DFT results

r2SCAN run on CuAg2AsO4 (P1) finished: average volume per atom = 13.5 Å^3/atom
r2SCAN run on Ag2CdSiSe2S2 (Fmm2), at 300 K finished: phonon frequency below which 50% of the heat is carried = 26 cm^-1, phonon frequency below which 90% of the heat is carried = 140 cm^-1
HSE06 + SOC run on CuPt-type In0.5Ga0.5As, electron transport finished: largest ratio of power factor to scattering time at room temperature = 0.76 ×10¹⁰ W/(m K² s), largest ratio of power factor to scattering time at 600 K = 2.2 ×10¹⁰ W/(m K² s), largest ratio of power factor to scattering time at 900 K = 5.4 ×10¹⁰ W/(m K² s)
r2SCAN run on TaSc3O7 (Cmcm) finished: formation energy from the elements = -3.54 eV/atom